DFT results

[r2SCAN+rVV10] K₂PdF₄ (potassium tetrafluoropalladate(II)) (C2/m): computed bandgap energy = 2.51 eV
[DFT-HSE06] MgLiNaSe₂ (P3m1): computed bandgap energy = 3.10 eV
[an optimally tuned hybrid with spin-orbit coupling] Mg3ZnO4 (Pm-3m): computed bandgap energy = 5.70 eV
[DFT-r2SCAN] TlBi2ReO8 (C2/m): computed bandgap energy = 2.46 eV
[r2SCAN+rVV10] Th₂Na₃KP₄ (P3̄m1): computed bandgap energy = 1.48 eV
[HSE06+D3] AlBe₂CuTe₄ (I4̄): computed bandgap energy = 2.30 eV
[GW (G0W0@r2SCAN)] Na₅N₃Cl₄ (C2/m), start: r²SCAN: computed bandgap energy = 7.36 eV
[DD-r2SCANH with spin-orbit coupling] Sr(HSeO₃)₂ (strontium hydrogen selenite) (P1̄): computed bandgap energy = 7.50 eV
[DFT-r2SCAN] TlCo₂As₂ (I4/mmm): computed bandgap energy = 0.00 eV
[DFT-HSE06] NaCuO₂ (sodium cuprate(III)) (C2/m): computed bandgap energy = 2.52 eV
[DFT-HSE06] ZnCuCsS₂ (I4̄m2): computed bandgap energy = 2.69 eV
[DFT-HSE06] BiLuO₄ (P2/m): computed bandgap energy = 1.74 eV
[DFT-HSE06] K2NiF4-type Rb2ZnF4 (I4/mmm): computed bandgap energy = 6.80 eV
[DFT-r2SCAN] RuLaPO (P4/nmm): computed bandgap energy = 0.00 eV; vs experiment: band gap 0 eV (ZrCuSiAs type, a metal, no gap)
[DFT-r2SCAN] NiSbAs (Pca2₁): computed bandgap energy = 0.00 eV
[DFT-HSE06] K₃Nb₃O₁₂B₂ (P31m): computed bandgap energy = 3.92 eV